Crystal, Space group, System, Theory, Remark, Result
elementary step CH₃OH(ad) → CH₂OH(ad) + H(ad) on acac-modified Rh(111) (ligand density 1.3 nm⁻²), -, "1.57 nm² cell, acac: acetylacetonate", RPBE//rev-vdW-DF2, not checked against measurements, reaction energy (each species adsorbed separately) 0.20 eV
C adatom on the Al-terminated Al₃Ti(110) surface, -, "1.4 C atoms per nm², energetically preferred site", rev-vdW-DF2, -, vibrational frequency of C in the fixed host (lowest of three modes) 428 cm⁻¹; vibrational frequency of C in the fixed host (middle of three modes) 525 cm⁻¹; vibrational frequency of C in the fixed host (highest of three modes) 540 cm⁻¹
Si₄₀C₄₄H₆₀ model of a-SiC:H at 42 at% H, -, "reaction Si-H + H2S → Si-SH + H2 of one molecule with one Si-H bond, typical Si–H bond of 1.48 Å, attacked Si: 1 H, 1 C, 2 Si, leaving H: 1 Si", PBE0-D3(BJ) on r²SCAN+rVV10 geometries, the glass is a bond-switching model, "calculated gap of the cell at Γ (before the molecule comes) 4.57 eV; calculated gap of the cell at Γ (with the molecule beside it, before it reacts) 4.57 eV; calculated gap of the cell at Γ (at the transition state) 2.63 eV; calculated gap of the cell at Γ (in the product) 4.36 eV"
Ge(111) terminated with 1 ML Cl (one per top Ge atom) and carrying an extra 9.6 Cl/nm², -, "removal of one surface atom as GeCl4(g), periodic surface cell, 1.25 nm² in area", HSE06//r²SCAN+rVV10, "not checked against measurements; a rebuilt layer, which a real surface needn't reach; an upper bound", "removal energy (at the easiest site found, with any ligands taken from the surface) 1.32 eV"
ZnInGaO₄ (indium gallium zinc oxide), R3m, "substitutional Co impurity at the Zn site (CoZn), ordered cell, defect charge +1, 2S = 4", r2SCAN, -, displacement of Co from the lattice site 0.10 Å
a-Al₂O₃/bixbyite In₂O₃(001), -, In atom (bonded to 4 O at 2.15 to 2.27 Å and 1 In at 2.82 Å; 2.2 Å from the defect's centre; 1.3 Å into the bixbyite In2O3 from the interface) at an O vacancy (charge 0; 0.1 Å into the amorphous Al2O3 from the interface) in a stack, PBEsol ΔSCF on HSE06 geometries, atoms' shifts narrowly missed their lab check; one small model of the interface; includes a wider rearrangement of the stack, core-level In 3d binding-energy shift (relative to the mean line inside the bixbyite In2O3 without the defect) -0.02 eV; initial-state part of the In 3d shift (relative to the mean line inside the bixbyite In2O3 without the defect) 0.44 eV; final-state (screening) part of the In 3d shift (relative to the mean line inside the bixbyite In2O3 without the defect) -0.46 eV
polar orthorhombic (Pca21) HfO₂ with Y on 12.5% of the cation sites and compensating vacancies on 3.12% of the O sites, -, "(111) epitaxial film, 0% biaxial strain, alloy modeled by one Hf₂₈Y₄O₆₂ SQS, polarization reversal of 32 formula units along the lowest path found without constraints", LDA, not checked against measurements, switching barrier 31.5 meV per formula unit
amorphous indium zinc oxide with an atomic In:Zn ratio of 1:2, -, "O atom (bonded to 1 In and 3 Zn; 2.99 Å from the defect) at interstitial H (charge -1; as H on metal; nearest metals Zn at 1.6 Å, In at 1.8 Å, Zn at 2.3 Å, Zn at 3.3 Å and In at 3.4 Å)", r2SCAN, "not checked against measurements; a learned potential made the glass; usually not the lowest form at this charge; without the cell's charged background, about 0.2 eV higher per unit of positive charge; with the core hole its sign may differ", initial-state O 1s binding-energy shift (relative to its element's mean in the defect-free film) -0.14 eV; initial-state O 1s binding-energy shift (relative to the same atom without the defect) -0.01 eV
ordered In₀.₅Al₀.₅P, P-4m2, "substitutional Zr impurity at the In site (ZrIn), chemical potentials referenced to the elemental phases", rev-vdW-DF2 with HSE06 band edges, not checked against measurements, formation energy with Fermi level in mid gap -0.14 eV; most stable charge with Fermi level in mid gap 1 e
the aqueous oxidation of the Si-Si bond of SiH(SiH3)(OH)-SiH3 (a cluster model of silicon) by H2O2 with NH3, -, "3 further explicit waters, etchant at 1 mol/L, its parts already together, multistep oxidation", LC-ωPBE-D3(BJ)/SMD//B3LYP-D4, this method missed its lab check; the change with temperature is unreliable, "log10 of the Eyring rate per bond in s⁻¹ (80 °C, 1 mol/L of preassociated etchant) 1.1"
"ZrO₂ (polar orthorhombic, No. 29) doped with Sc and V on 3.12% and 3.12% of the cation sites respectively", -, "relaxed lattice parameters and positions (zero stress), one Zr₃₀ScVO₆₄ SQS, no configurational averaging", r²SCAN+rVV10, -, mean bond length of V 1.845 Å
wurtzite Al₀.₆₇Sc₀.₃₃N with 8.33% Ca and 8.33% Hf on the cation sublattice, -, "0 GPa, one Al₂₄Sc₁₆Hf₄Ca₄N₄₈ quasirandom supercell, spatially uniform +P to −P switching through P6_3/mmc", HSE06 on r²SCAN+rVV10 geometries, not checked against measurements, switching barrier 52.5 meV per formula unit
amorphous gallium zinc oxide with an atomic Ga:Zn ratio of 1:5, -, "O atom (bonded to 4 Zn; 2.96 Å from the defect) at interstitial H (charge -1; as H on metal; nearest metals Zn at 1.5 Å, Zn at 2.0 Å, Zn at 2.7 Å, Zn at 2.8 Å and Zn at 3.0 Å)", LAK on r²SCAN geometries, "such values missed their lab check; a learned potential made the glass; usually not the lowest form at this charge; the sign means little, as η is near 1", quadrupole coupling C_Q of ¹⁷O -1.27 MHz
antipolar orthorhombic (Pbca) ZrO2 with N on 3.12% of the anion sites and F on 3.12% of the anion sites, -, unstrained Zr₃₂O₆₀N₂F₂ supercell, r²SCAN+rVV10, -, mean Bader charge of Zr 2.68 e; mean Bader charge of O -1.35 e; mean Bader charge of N -1.66 e; mean Bader charge of F -0.82 e
clean tungsten (110) surface, -, "ordered monolayer of the carboxylic acid C12H22O2 (R-COOH → RCOO* + ½ H2, R = undec-10-enyl)", r²SCAN+rVV10 on rev-vdW-DF2 geometries, "this kind of calculation missed its lab check; at one density or more, a carboxylate has bent over, and binds through its carbon too", "packing density with the lowest energy per molecule (out of 3.54, 4.04 and 4.72) 3.54 molecules/nm²"
short-circuited TiN(111)/Hf₀.₅Zr₀.₅O₂(001)/TiN(111) capacitor with a polar Pca2_1 film and Ti-terminated electrodes, -, "N = 8 cation planes, ordered alloy, strained rock-salt TiN fitted to the film, atomically sharp single-domain model, polarization referenced to cubic fluorite, Ta replacing the electrode metal in the plane touching the top interface, polarization directed toward the top interface", r²SCAN+rVV10, not checked against measurements, out-of-plane polarization in the film's middle as a share of the bulk's 106 %
the reaction AlH(CH3)2Cl* + Cu* → Al(CH3)2Cl* + CuH* on Al/Cu-terminated θ-CuAl2(101), -, -, harmonic transition-state theory on RPBE//rev-vdW-DF2, the saddle has no imaginary mode on a rigid slab, "log10 of the backward rate constant in s⁻¹ (300 °C, per site at unit coverages) 9.1"
ordered Hf₀.₅Zr₀.₅O₂, Pc, "Ga-N pair (GaHf–NO), polar orthorhombic phase, Hf and Zr in alternate (001) planes, charge +1, spin 1/2, on the O site with 2 Hf and 1 Zr at a mean 2.11 Å, about C1 symmetry, nucleus: O with 1 N at 1.38 Å, 1 Hf at 2.14 Å and 1 Zr at 2.31 Å, 1.38 Å from the atom with the most spin", HSE06, -, net p spin on the atom (in its PAW sphere) 0.089 electrons
B diffusion along the Σ11 (113)[1-10] symmetric tilt grain boundary in fcc Cu, -, -, PBEsol, the same calculation in r2SCAN missed its lab check, energy of the substitutional B above the most stable state of B there 0.98 eV; energy of the interstitial B above the most stable state of B there 0.00 eV
dissociation of adsorbed CH₃CH(CH₃)OH into adsorbed CH₃CH(CH₂)OH and H on CH₂CHCH₂-precovered Ir(111) (2.9 CH₂CHCH₂ per nm²), -, slab area 1.03 × 10⁻¹⁴ cm² per cell, RPBE//rev-vdW-DF2, "the layer rearranges into a higher form than its reference, and a lower one may exist", "energy of the transition state less that on the clean surface, both relative to the gas 1.13 eV"
decomposition step of surface-bound cyclic CH₂CH₂CH₂CH₂CH₂CH₂ to cyclic CH₂CH₂CH₂CH₂CH₂CH plus adsorbed H on Al/Ru-terminated RuAl(110), -, -, harmonic transition-state theory on RPBE//rev-vdW-DF2, -, "log10 of the backward rate constant in s⁻¹ (300 °C, per site at unit coverages) 9.6; log10 of the reaction probability per collision from the gas (300 °C) -11.9"
H-terminated Ge(001)-(2×1), -, "reaction H* + H* → H2(g) (recombinative desorption) at neighbouring atoms of two dimers in one row (Ge-H and Si-H), slab model with a 2.56 nm² lateral cell", transition-state theory on r²SCAN+rVV10, this method missed its lab check on barriers, log10 of the rate constant of crossing the barrier in s⁻¹ (300 °C) -3.8; log10 of the rate constant of crossing the barrier in s⁻¹ (400 °C) -1.3; log10 of the rate constant of crossing the barrier in s⁻¹ (500 °C) 0.7
theta-Al2O3, C2/m, "F on O's site next to Mg on Al's site, charge -1, spin 1/2, on the O site with 3 Al at a mean 1.83 Å and the Al site with 6 O at a mean 1.93 Å, about C1 symmetry, nucleus: Al with 6 O at 1.78 to 2.04 Å, 3.23 Å from the atom with the most spin", r²SCAN on HSE06 geometries, this charge is never the stable one, quadrupole coupling eQVzz/h of ²⁷Al -8.12 MHz; net spin on the atom (in its Voronoi cell) 0.014 electrons
Pt(CH₃)₂(CO)₂* → Pt(CH₂)(CH₃)(CO)₂* + H* on Si-terminated PtSi(011) (b < a < c) with 15.8 Si nm⁻² preadsorbed, -, slab area 1.58 × 10⁻¹⁴ cm² per cell, r²SCAN+rVV10//rev-vdW-DF2, "the same calculation in rev-vdW-DF2 missed its lab check on clean surfaces' barriers; the surface itself rearranges; the search may have missed a lower arrangement of the layer; a lower path, on which other bonds change too, may exist", activation barrier from the adsorbed reactant 1.44 eV; energy of the transition state relative to the gas-phase reactant 0.28 eV
AlN (aluminum nitride), -, "Ge-O pair (GeAl–ON), charge 0, Cs symmetry, atom: the defect's O, with 3 Al as neighbours", r2SCAN, -, "single-atom (Einstein) wavenumber (stiffest axis, with all other atoms held) 632 cm-1; single-atom (Einstein) wavenumber (middle axis, with all other atoms held) 624 cm-1; single-atom (Einstein) wavenumber (softest axis, with all other atoms held) 398 cm-1"
oxygen-doped P6₃mc InN with 2.78% substitution on the nitrogen sublattice (8.9×10²⁰ dopant atoms/cm³), -, "without spin-orbit coupling, periodic arrangement of neutral dopant atoms, undoped bulk r2SCAN cell dimensions", HSE06 on r²SCAN geometries, not checked against measurements, Fermi level above the conduction band edge 1.582 eV
"initially bare Al(110), then modified (added F: 2.2 per nm²)", -, "recoil ejection of F from the surface, kick along the outward normal to the F atom, which has 1 F-Al bond to the surface and is outermost, 0.90 nm² cell at 0 K", r²SCAN molecular dynamics, not checked against measurements, outward kinetic energy left to the F once it has escaped (estimated after a recoil of 7.01 eV) 0.58 eV; outward kinetic energy left to the F once it has escaped (estimated after a recoil of 7.978 eV) 1.80 eV
"Ca-Hf co-doped h-BN-like AlN (8.33% Ca, 8.33% Hf of cation sites), constrained to be planar", -, "in-plane lattice fixed to that of wurtzite (0001) at 0% biaxial strain, one Al₄₀Ca₄Hf₄N₄₈ special quasirandom structure", r²SCAN+rVV10, -, effective coordination number of Al 3.4; mean bond length of Al 1.837 Å; effective coordination number of Ca 4.5; mean bond length of Ca 2.165 Å; effective coordination number of Hf 4.4; mean bond length of Hf 2.033 Å
amorphous In-Ga oxide (In:Ga = 1:5), -, "O atom (bonded to 1 In and 2 Ga at 1.82 to 2.12 Å), defect-free, quenched sample 5", LAK on r²SCAN geometries, such values missed their lab check; a learned potential made the glass, quadrupole coupling C_Q of ¹⁷O 3.26 MHz
amorphous gallium zinc oxide with an atomic Ga:Zn ratio of 5:1, -, "O atom (bonded to 2 Ga and 1 Zn; 2.97 Å from the defect) at interstitial H (charge -1; as H on metal; nearest metals Ga at 1.6 Å, Zn at 2.2 Å, Zn at 2.8 Å, Ga at 2.9 Å and Ga at 3.0 Å)", r2SCAN, "not checked against measurements; a learned potential made the glass; usually not the lowest form at this charge; without the cell's charged background, about 0.2 eV higher per unit of positive charge; with the core hole its sign may differ", initial-state O 1s binding-energy shift (relative to its element's mean in the defect-free film) -0.13 eV; initial-state O 1s binding-energy shift (relative to the same atom without the defect) 0.14 eV
perovskite SrHfO₃ with 1 Zn substituting for Hf and 1 O vacancy per 8 formula units, -, "most favorable arrangement found, cell and ions relaxed, space group P1, pseudo-cubic axes with a ≤ b ≤ c, monodomain fixed-strain response at 0 K", PBEsol, not checked against measurements, "permittivity between fields of ±1 MV/cm (along a) 28.7; polarization induced by 1 MV/cm (along a, in the stiffer sense) 2.45 μC/cm²; energy density stored at 1 MV/cm (along a, in the stiffer sense) 1.22 J/cm³; polarization induced by 1 MV/cm (along a, in the softer sense) 2.45 μC/cm²; energy density stored at 1 MV/cm (along a, in the softer sense) 1.23 J/cm³"
amorphous 1:3:6 indium-gallium-zinc oxide, -, "O atom (bonded to 3 Ga at 1.84 to 1.93 Å), pristine structure from quench run 6", LAK on r²SCAN geometries, such values missed their lab check; a learned potential made the glass, quadrupole coupling C_Q of ¹⁷O 4.66 MHz